At the DFT-LDA level, TaMoRhCu$_5$ (No. 8) (2/2 SL) (remark: doubtful: it includes the strain energy of another functional's geometry) shows a formation enthalpy of 0.14 eV atom⁻¹.
According to DFT-LDA, Ti$_2$ZnCdMg$_4$ (No. 123) (1/1 SL) (remark: not the ground state) has a density of states within about 0.4 eV of the Fermi energy of 0.896 states/eV per atom and a maximum atom-resolved spin moment of 0.000 Bohr magnetons.
According to HSE06 hybrid DFT, Ca2Sn2AsP (P4mm) has a calculated band gap E$_g$ of 0.00 eV.
At the r2SCAN meta-GGA level, BaSr$_2$Mg (No. 99) shows an elastic stiffness constant C$_{33}$ of 18.42 GPa, an elastic stiffness constant C$_{44}$ of 11.75 GPa, a maximum zone-centre vibrational frequency of the computational cell of 163.5 cm^-1, a ν$_H$ of 0.231, a longitudinal sound velocity v$_l$ (polycrystalline) of 2.995 km s⁻¹ and a transverse acoustic velocity v$_T$ in polycrystalline form of 1.771 km s⁻¹.
According to DFT (PBEsol), Co$_4$Ag$_2$AlSn (No. 123) (1/1 SL) has an elastic stiffness constant C$_{44}$ of 123.7 GPa, a ν$_H$ of 0.356, a longitudinal sound velocity v$_l$ (polycrystalline) of 4.951 km s⁻¹, a transverse acoustic velocity v$_T$ in polycrystalline form of 2.340 km s⁻¹ and a Debye temperature (elastic) of 330.9 K.
According to TASK, CsGdSe$_2$ (No. 166) has a net magnetization of 1.75 μB per atom.
At the HSE06 hybrid DFT level, BaSrSn2N4 (P2221) (2 + 2 superlattice) shows a volumetric mass density of 6.064 g cm⁻³, a mean nearest-neighbour (NN) spacing of 2.215 Å, an a-axis lattice constant of 5.977 Å, a lattice parameter b of 7.936 Å, a c of 5.986 Å and an average distance from Ba to its 4 nearest neighbors of 2.704 Å.
According to SevenNet-0 (machine-learned potential), HfFeZn4 (F-43m) has an incompressibility of 117 GPa.
According to DFT (PBEsol), CdPbAsP (No. 81) (2/2 SL) has a volume per atom of 28.0 Å3/atom.
At the r2SCAN meta-GGA level, RbHTe (No. 11) shows a harmonic mean of the directional hole effective masses of 0.825 m0.
At the PBEsol+DMFT level, rutile NbO$_2$ shows a largest lasting magnetic moment of any d shell in the paramagnetic regime of 0.164 Bohr magnetons, a max. d-shell μ$_{inst}$ of 1.439 Bohr magnetons and a quasiparticle mass enhancement 1/Z of 1.175.
At the r2SCAN+rVV10 level, Sr$_2$FeCuO$_4$ (No. 12) (2/2 SL) (remark: not the ground state) shows a maximum atom-resolved spin moment of 2.592 Bohr magnetons.
According to r2SCAN meta-GGA, NbAs (No. 109) has a G$_H$ of 95.88 GPa, a Young's modulus E in the Hill approximation of 242.4 GPa, an elastic stiffness constant C$_{11}$ of 290.0 GPa, an elastic stiffness constant C$_{12}$ of 141.6 GPa, an elastic stiffness constant C$_{13}$ of 114.1 GPa and an elastic stiffness constant C$_{33}$ of 236.1 GPa.
At the MACE-MPA-0 (machine-learned potential) level, LiCaCl3 (R3c) shows a G$_H$ of 10.57 GPa, a Young's modulus E in the Hill approximation of 24.72 GPa, an elastic stiffness constant C$_{11}$ of 33.49 GPa, an elastic stiffness constant C$_{12}$ of 9.06 GPa, an elastic stiffness constant C$_{13}$ of 3.03 GPa and an elastic stiffness constant C$_{33}$ of 20.30 GPa.
At the DFT-LDA level, HfTiCl6 (P-31m) (remark: doubtful: it includes the strain energy of another functional's geometry) shows a formation enthalpy of -2.15 eV atom⁻¹.
At the r2SCAN+rVV10 level, Ni5CuSb2 (R-3m) shows a volume per atom of 12.7 Å3/atom.
According to BEEF-vdW, SiTe$_2$ (No. 205) has a volume per atom of 27.3 Å3/atom.
At the DFT (PBEsol) level, LaYOs$_4$ (No. 51) (2/2 SL) shows a volumetric mass density of 15.04 g cm⁻³, a mean nearest-neighbour (NN) spacing of 2.759 Å, an a-axis lattice constant of 5.274 Å, a lattice parameter b of 5.377 Å, a c of 7.702 Å and an average distance from Y to its 16 nearest neighbors of 3.155 Å.
At the AM05 level, TiAg (No. 51) shows a density of states within about 0.4 eV of the Fermi energy of 1.234 states/eV per atom and a near-E$_F$ spin polarization of 0.55 %.
At the r2SCAN meta-GGA level, BaEuZn4Si3Ge (Cm) (2 + 2 superlattice) shows a density of states within about 0.4 eV of the Fermi energy of 0.415 states/eV per atom, a near-E$_F$ spin polarization of 60.21 % and a maximum atom-resolved spin moment of 6.884 Bohr magnetons.
At the OFR2 level, MoBO4 (I-4, No. 82) shows a formation enthalpy of -1.95 eV atom⁻¹.
According to r2SCAN meta-GGA, Sc2Ag2Cu2InGa (P-4m2) (1 + 1 superlattice) has a density of states within about 0.4 eV of the Fermi energy of 0.353 states/eV per atom.
At the DFT (PBEsol) level, RuNiAu$_2$ (No. 99) shows a volume per atom of 14.4 Å3/atom.
At the OFR2 level, MgFePt2 (Pmmm) shows a volume per atom of 14.5 Å3/atom.